At the r²SCAN level, a (211) slab of PrNiGa (space group Pnma) (no spin) shows a work function Φ of 3.27 eV.
According to DD-r²SCANH with spin-orbit coupling, HgIn₂GaSnP₅ (space group C222₁) has a computed bandgap energy of 1.23 eV.
At the r²SCAN level, Fe₂GaSb (space group P6̄m2) shows an enthalpy of formation of 0.16 eV/atom.
According to r²SCAN, a (201) slab of Y₂BeB₂O₇ (space group P4̄2₁m) has an E_vac − E_VBM of 5.93 eV.
At the r²SCAN+rVV10 level, Cs₂InGaTeS₃ (space group Cm) shows an incompressibility of 17 GPa.
According to r²SCAN+D4, tantalum diselenide (space group R3̄m) has a magnetic moment per atom of 0.00 Bohr magnetons per atom.
According to r²SCAN+U, a (210) slab of Cu₃Ga₂W₂O₁₂ (space group Pn3̄) (remark: may be polar) has a surface energy of 1.45 J/m2.
According to r²SCAN, ZrCoGe (space group Pnma) has an incompressibility of 149 GPa.
At the vdW-DF-cx level, Sc₄O₄(OH)₂Se (space group R3̄m) shows a computed bandgap energy of 1.07 eV.
According to r²SCAN, Sr₃MgCdAs₂Se₂ (space group P6₃mc) has an ε∞ (r2SCAN) of 6.57.
According to HSE06, LaReO₄(CO₃) (space group Pca2₁) has a computed minimum direct band gap of 4.84 eV.
At the r²SCAN level, Ac₂Al₉ (space group Cmcm) shows a Fermi velocity (RMS average) of 5.71 10⁵ m/s, an ωp (E ∥ a) of 4.25 eV, an unscreened plasma frequency along b of 2.24 eV and a c-axis plasma frequency of 4.71 eV.